{"formula": "La7Rh4Ir", "sg": "Cm", "xc": "r2SCAN meta-GGA", "computed bandgap energy [eV]": 0.00}